Calculated properties

[r²SCAN+SOC] NaLi2RuH5 (space group Immm): valence spin splitting = 0.00 meV, valence spin splitting coefficient α = 0.00 eV Å, conduction spin splitting = 0.00 meV, conduction spin splitting coefficient α = 0.00 eV Å
[r²SCAN+SOC] Tl2U3TiO12 (space group R-3m): valence spin splitting = 0.00 meV, valence spin splitting coefficient α = 0.00 eV Å, conduction spin splitting = 0.00 meV, conduction spin splitting coefficient α = 0.00 eV Å
[r²SCAN+SOC] CsInBr3 (space group P-1): valence spin splitting = 0.00 meV, valence spin splitting coefficient α = 0.00 eV Å, conduction spin splitting = 0.00 meV, conduction spin splitting coefficient α = 0.00 eV Å
[r²SCAN+SOC] C8H32Mg2N2O24 (space group P-1): valence spin splitting = 0.00 meV, valence spin splitting coefficient α = 0.00 eV Å, conduction spin splitting = 0.00 meV, conduction spin splitting coefficient α = 0.00 eV Å
[r²SCAN+SOC] NaLiCdTe2 (space group P3m1): valence spin splitting = 0.00 meV, conduction spin splitting = 5 meV, conduction spin splitting coefficient α = 0.33 eV Å
[r²SCAN+SOC] C16H22Cl2N2O6PdS2 (space group P-1): valence spin splitting = 0.00 meV, valence spin splitting coefficient α = 0.00 eV Å, conduction spin splitting = 0.00 meV, conduction spin splitting coefficient α = 0.00 eV Å
[r²SCAN+SOC] CuAl2AsSe2 (space group I-4m2): valence spin splitting = 0.00 meV, valence spin splitting coefficient α = 0.06 eV Å, conduction spin splitting = 0.00 meV
[r²SCAN+SOC] BaCdP4O12 (space group P21/c): valence spin splitting = 0.00 meV, valence spin splitting coefficient α = 0.00 eV Å, conduction spin splitting = 0.00 meV, conduction spin splitting coefficient α = 0.00 eV Å